formula & space group & case & method & remark & result & experiment \\
\hline
tetragonal La$_2$BiO$_4$Br & P4mm & - & r2SCAN & - & calculated density 6.76 g cm⁻³; decomposition energy ΔE$_d$ (compound minus competing phases) -6 meV atom⁻¹; E$_{coh}$ per atom 5.70 eV per atom & - \\
rhombohedral potassium tantalum telluride (KTa$_3$Te$_6$) & R$\bar{3}$ & - & optB86b-vdW & - & magnetization M 0.00 μ_B/atom & - \\
tetragonal Ba-Pt-Bi compound BaPtBi$_3$ & I4mm & wavelength: 633, thickness: 10 & PBEsol & - & b* component in CIE L*a*b* color space 0.00; C*$_{ab}$ 4; flat-surface absorptance averaged over the solar spectrum 41 %; visible light transmission (VLT) at 10 nm film thickness 26 %; width of the spectral range with hyperbolic behavior 0.00 eV; reflectance difference between polarizations at 633 nm 3 points & - \\
Y2GaI2 & P-3m1 & - & optB86b-vdW & - & volume per atom 31.5 Å³/atom & - \\
tetragonal Zr-Hg-Cd compound Zr$_5$Hg$_3$Cd & I4mm & - & a learned potential, quasi-harmonic to first order, on a structure that the potential relaxed and DFT didn't & - & α$_c$ (300 K, MLIP) 2.6 10⁻⁶/K & - \\
M-Nb2O5 & I4/mmm & - & r2SCAN & without LO-TO splitting & highest Γ-point phonon frequency 1017 cm^-1 & Nb2O5 (H, P2/m): highest zone-centre phonon = 995 cm⁻¹ (298 K) \\
LiAlH4 & I41/a & - & r²SCAN+rVV10 & - & magnetization M 0.00 μ_B/atom & - \\
SrYS2 & R-3m & - & r2SCAN & - & formation energy per atom -2.35 eV per atom & - \\